{"formula": "amorphous InGaZnO_x (In/Ga/Zn molar ratio 3/2/1)", "case": "O atom (bonded to 3 In and 1 Ga at 1.86 to 2.40 Å), quenched, defect-free, sample ID 5", "xc": "HSE06 on r2SCAN geometries", "remark": "such values missed their lab check; a learned potential made the glass", "¹⁷O quadrupolar coupling constant C_Q [MHz]": 2.70}